Calculated properties

LaYPdCu (F-43m), Ag_Cu, on 1 of 8 sublattice sites by r2SCAN => unit-cell edge length a 7.179 Å, avg. dopant–NN distance (8 neighbors) 3.162 Å, relative change in volume per atom 0.831 %
Sc4In3N7 (Immm), Si substituting for In (site 2 of 2), 1 in 6 by r2SCAN => unit-cell edge length a 3.197 Å, unit-cell parameter b 4.539 Å, c-axis lattice parameter 22.27 Å, avg. dopant–NN distance (6 neighbors) 2.031 Å, relative change in volume per atom -3.145 %